We ran r2SCAN+rVV10 on NbFeTe4 (2L) and found that its normal stiffness is 52.9 GPa/nm, its shear stiffness is 19.3 GPa/nm and its gap between the layers' outermost nuclei is 2.78 Å.